Computed values

At the DFT-PBEsol level, Pd1 Ru1 Sn2 Ta2 in I-42d, tetragonal shows a G_Hill of 68.78 GPa, a modulus of elasticity (Hill average) of 182.2 GPa, a stiffness matrix element C11 of 252.7 GPa, a stiffness matrix element C12 of 131.8 GPa, a stiffness matrix element C13 of 132.5 GPa and a stiffness matrix element C33 of 256.1 GPa.